Task: estimate the PET-OMAD-S+D3(BJ) (machine-learned potential) result for BiSbSeTe$_{2}$ (space group Pm, no. 6).
Answer: bulk modulus 44 GPa